Relaxed structures from a DFT study of these cases:
- MoO2Cl2 adsorbed on a full inhibitor layer of butanoic acid (bound by nPrCOOH + OH* → C4H7O2* + H2O; 3.4 per nm²) on amorphous SiO2 with 4.1 OH per nm²
- the reaction O-H* + MoO2Cl2 → O-MoO2Cl* + HCl at a full inhibitor layer of butanoic acid (bound by nPrCOOH + OH* → C4H7O2* + H2O; 3.4 per nm²) on amorphous SiO2 with 4.1 OH per nm²
- the reaction [C4H7O2]* + MoO2Cl2 → Cl* + [C4H7O2]MoO2Cl at a full inhibitor layer of butanoic acid (bound by nPrCOOH + OH* → C4H7O2* + H2O; 3.4 per nm²) on amorphous SiO2 with 4.1 OH per nm²
- MoO2Cl2 adsorbed on a full inhibitor layer of butanoic acid (bound by nPrCOOH + OH* → C4H7O2* + H2O; 3.4 per nm²), less one molecule per cell, on amorphous SiO2 with 4.1 OH per nm²
- the reaction O-H* + MoO2Cl2 → O-MoO2Cl* + HCl at a full inhibitor layer of butanoic acid (bound by nPrCOOH + OH* → C4H7O2* + H2O; 3.4 per nm²), less one molecule per cell, on amorphous SiO2 with 4.1 OH per nm²
- the reaction [C4H7O2]* + MoO2Cl2 → Cl* + [C4H7O2]MoO2Cl at a full inhibitor layer of butanoic acid (bound by nPrCOOH + OH* → C4H7O2* + H2O; 3.4 per nm²), less one molecule per cell, on amorphous SiO2 with 4.1 OH per nm²

They can include metastable forms and reference structures, such as a clean host or a free molecule. Learned potentials proposed many of the starting structures, and made any amorphous part.

A slab (C16H36O64Si29), relaxed in r2SCAN+rVV10 with the first 34 atoms held:
145
Lattice="12.0481 0 0 -0.1842 12.0409 0 0 0 30" pbc="T T F"
H 6.495 8.504 6
H 1.397 2.37 6.221
H 5.891 4.253 6.189
H 11.44 11.547 6.235
O 0.269 11.591 6.618
O 0.771 2.226 6.933
O 8.161 3.645 7.092
H 10.633 4.226 7.212
Si 6.606 3.958 7.436
Si 6.571 8.685 7.449
Si 0.771 0.764 7.654
O 7.192 10.182 7.744
H 2.94 4.14 7.884
Si 9.444 3.98 8.027
O 5.941 2.668 8.148
O 7.549 7.546 8.092
O 5.076 8.57 8.086
O 2.237 0.405 8.21
O 6.488 5.182 8.481
O 9.145 0.083 8.704
O 11.695 0.874 8.784
O 9.067 5.368 8.81
O 3.884 10.753 8.875
O 9.703 2.679 8.951
Si 7.654 6.183 8.968
Si 7.948 10.878 9.001
Si 3.326 0.06 9.346
Si 10.2 1.178 9.301
Si 4.285 9.267 9.312
O 8.806 9.659 9.647
O 2.968 8.441 9.835
O 6.863 11.426 10.101
O 5.329 9.28 10.562
O 2.308 11.819 10.685
Si 3.011 4.296 9.33
O 3.015 5.892 9.466
O 4.471 1.163 9.656
Si 5.359 2.514 9.661
O 4.378 3.744 9.988
O 1.799 3.601 10.155
O 7.304 6.458 10.515
Si 2.857 7.024 10.574
O 6.534 2.624 10.781
O 10.336 1.096 10.904
Si 9.181 9.482 11.223
O 1.41 6.8 11.279
O 10.658 10.017 11.514
O 11.727 3.278 11.554
O 4.132 7.037 11.588
Si 1.296 3.311 11.67
O 9.009 7.964 11.737
Si 7.093 11.496 11.714
O 9.037 3.182 11.75
Si 10.444 2.369 11.909
Si 4.984 8.395 11.926
Si 7.598 2.453 11.99
Si 7.678 7.067 11.953
Si 1.984 0.286 12.129
O 7.935 0.875 12.071
O 8.142 10.35 12.094
O 1.957 1.923 12.218
O 0.287 11.832 12.294
O 6.414 7.926 12.528
O 1.683 4.58 12.644
Si 1.164 6.122 12.732
O 5.841 11.333 12.733
Si 11.401 10.641 12.809
O 4.019 9.242 12.904
O 8.04 5.89 12.991
O 2.735 11.583 13.22
O 11.68 6.146 13.307
O 10.708 1.846 13.41
O 0.228 9.388 13.352
O 7.082 2.853 13.471
O 1.899 7.178 13.739
O 10.306 11.27 13.857
Si 3.351 10.283 13.96
Si 1.132 8.498 14.349
Si 5.866 11.421 14.378
Si 10.212 0.723 14.451
Si 8.547 5.657 14.494
O 9.172 4.171 14.695
O 8.693 1.078 14.839
Si 7.326 1.975 14.842
Si 11.287 6.524 14.847
O 6.122 0.898 14.858
O 9.692 6.741 14.913
O 2.292 9.466 14.891
O 7.137 10.484 14.85
O 4.511 10.78 14.952
H 10.043 4.111 15.107
O 0.688 11.965 15.204
O 7.184 5.917 15.393
O 0.045 7.835 15.384
H 9.268 9.387 15.568
O 11.719 5.213 15.744
H 4.933 7.089 15.659
O 11.029 0.926 15.879
C 0.261 0.511 16.066
H 7.98 8.335 16.06
O 7.143 2.847 16.181
C 7.478 10.342 16.161
C 8.498 9.26 16.334
H 7.886 3.373 16.491
C 7.125 5.733 16.73
C 4.995 7.15 16.748
H 2.861 0.861 16.842
H 5.199 5.019 17.029
H 3.076 8.123 16.991
H 5.553 8.062 16.985
O 6.967 10.993 17.035
C 0.05 5.086 17.071
H 3.007 6.353 17.086
C 5.751 5.932 17.285
C 3.598 7.235 17.35
H 10.967 10.15 17.275
C 0.796 0.859 17.413
O 0.812 4.216 17.372
O 8.105 5.404 17.365
H 0.694 1.942 17.535
H 2.123 11.372 17.473
C 2.235 0.413 17.618
H 11.704 7.069 17.663
C 9.088 9.181 17.732
H 9.701 11.257 17.827
H 10.362 5.963 17.857
H 9.535 8.194 17.866
C 11.446 6.058 18.002
C 10.131 10.264 17.972
H 0.123 0.417 18.157
H 5.838 5.959 18.372
H 3.642 7.29 18.44
H 8.282 9.267 18.465
C 2.752 0.8 18.995
H 10.531 10.218 18.987
H 3.786 0.483 19.129
H 2.71 1.883 19.134
C 11.824 5.867 19.461
H 0.86 5.953 19.566
H 2.154 0.339 19.785
H 11.566 4.85 19.766
H 11.384 7.903 20.065
H 10.032 6.788 20.263
C 11.117 6.882 20.348
H 11.384 6.746 21.397

A slab (C12ClH29O62Si29), relaxed in r2SCAN+rVV10 with the first 34 atoms held:
133
Lattice="12.0481 0 0 -0.1842 12.0409 0 0 0 27.5" pbc="T T F"
H 6.495 8.504 6
H 1.397 2.37 6.221
H 5.891 4.253 6.189
H 11.44 11.547 6.235
O 0.269 11.591 6.618
O 0.771 2.226 6.933
O 8.161 3.645 7.092
H 10.633 4.226 7.212
Si 6.606 3.958 7.436
Si 6.571 8.685 7.449
Si 0.771 0.764 7.654
O 7.192 10.182 7.743
H 2.94 4.14 7.884
Si 9.444 3.98 8.027
O 5.941 2.668 8.148
O 7.549 7.546 8.092
O 5.076 8.57 8.086
O 2.237 0.405 8.21
O 6.488 5.182 8.481
O 9.145 0.083 8.704
O 11.695 0.874 8.784
O 9.067 5.368 8.81
O 3.884 10.753 8.875
O 9.703 2.679 8.951
Si 7.654 6.183 8.968
Si 7.948 10.878 9
Si 3.326 0.06 9.347
Si 10.2 1.178 9.301
Si 4.285 9.267 9.312
O 8.806 9.659 9.647
O 2.968 8.441 9.835
O 6.863 11.426 10.101
O 5.329 9.28 10.562
O 2.308 11.819 10.685
Si 3.009 4.298 9.329
O 3.015 5.893 9.465
O 4.469 1.163 9.659
Si 5.359 2.515 9.662
O 4.375 3.744 9.988
O 1.794 3.605 10.15
O 7.306 6.464 10.514
Si 2.858 7.024 10.575
O 6.529 2.628 10.785
O 10.344 1.098 10.903
Si 9.185 9.484 11.22
O 1.413 6.803 11.283
O 10.664 10.029 11.498
O 11.726 3.285 11.555
O 4.136 7.035 11.586
O 9.034 3.186 11.742
Si 1.296 3.319 11.667
O 9.013 7.968 11.737
Si 7.098 11.496 11.715
Si 10.442 2.375 11.905
Si 4.984 8.395 11.924
Si 7.597 2.455 11.991
Si 7.679 7.071 11.954
Si 1.998 0.296 12.13
O 7.938 0.878 12.06
O 8.158 10.359 12.094
O 1.958 1.929 12.208
O 0.31 11.831 12.351
O 6.416 7.933 12.527
O 1.696 4.583 12.639
Si 1.176 6.125 12.738
O 5.858 11.322 12.745
Si 11.402 10.627 12.801
O 4.003 9.248 12.885
O 8.039 5.891 12.988
O 2.736 11.61 13.247
O 11.698 6.145 13.321
O 0.219 9.371 13.346
O 10.703 1.843 13.399
O 7.089 2.844 13.476
O 1.92 7.186 13.738
O 10.35 11.271 13.879
Si 3.362 10.287 13.953
Si 1.135 8.493 14.349
Si 5.889 11.405 14.394
Si 10.236 0.73 14.463
Si 8.557 5.664 14.49
O 9.187 4.18 14.68
O 8.706 1.061 14.832
Si 7.339 1.967 14.848
O 6.141 0.883 14.871
Si 11.294 6.517 14.863
O 9.699 6.755 14.898
O 2.27 9.504 14.877
O 7.169 10.478 14.867
O 4.526 10.759 14.946
H 10.041 4.126 15.132
O 7.201 5.939 15.396
O 0.062 7.828 15.39
H 4.919 7.021 15.653
O 11.691 5.204 15.759
H 8.223 8.409 15.906
H 9.406 9.67 15.859
Cl 11.354 0.96 16.14
O 7.167 2.839 16.185
C 7.421 10.303 16.2
C 8.53 9.324 16.419
H 7.897 3.388 16.487
C 7.17 5.767 16.736
C 5.028 7.176 16.729
H 5.581 8.111 16.863
H 3.108 8.148 16.975
O 6.774 10.86 17.046
C -0.003 5.027 17.101
H 5.269 5.078 17.185
H 3.066 6.392 17.222
O 8.154 5.401 17.343
C 5.822 6.016 17.332
O 0.666 4.088 17.394
C 3.657 7.299 17.383
H 11.821 7.039 17.7
H 10.387 6.051 17.877
C 8.853 9.072 17.883
C 11.473 6.053 18.029
H 9.429 8.146 17.952
H 10.587 10.363 18.022
H 5.958 6.133 18.408
H 7.919 8.901 18.428
H 3.747 7.45 18.461
C 9.628 10.214 18.526
H 9.069 11.148 18.468
C 11.82 5.815 19.489
H 0.858 5.817 19.606
H 9.83 10.009 19.578
H 11.483 4.817 19.777
H 11.526 7.873 20.117
H 10.095 6.857 20.291
C 11.184 6.87 20.384
H 11.433 6.701 21.431

A molecule (C4ClH7MoO4), relaxed in r2SCAN+rVV10:
17
C4ClH7MoO4
C 0.718 -2.084 0.927
C 0.567 -1.064 -0.191
C -0.899 -0.649 -0.37
C -1.079 0.375 -1.448
O -0.503 1.604 -1.145
O -1.621 0.236 -2.499
H 0.13 -2.981 0.724
H 1.76 -2.385 1.041
H 0.382 -1.67 1.88
H 0.939 -1.473 -1.134
H 1.181 -0.186 0.031
H -1.51 -1.511 -0.639
H -1.275 -0.239 0.573
Mo 0.184 2.649 0.244
O 1.865 2.591 0.22
O -0.317 1.999 1.713
Cl -0.519 4.787 0.071

A molecule (C4ClH7MoO4), relaxed in r2SCAN+rVV10:
17
C4ClH7MoO4
C 1.361 -1.958 1.807
C 1.085 -1.023 0.638
C -0.272 -0.347 0.774
C -0.62 0.577 -0.335
O 0.133 0.749 -1.347
O -1.704 1.251 -0.336
H 0.608 -2.746 1.868
H 2.335 -2.435 1.703
H 1.354 -1.417 2.755
H 1.119 -1.574 -0.305
H 1.862 -0.258 0.572
H -1.084 -1.082 0.832
H -0.349 0.229 1.702
Mo -1.218 2.142 -2.232
O -1.334 1.31 -3.686
O -0.074 3.359 -2.398
Cl -3.202 3.224 -2.01
